Simulation summary

B1 scandium monoselenide by PBEsol (remark: without LO-TO splitting) -> highest phonon wavenumber at q = 0 (without LO–TO splitting) 247 cm-1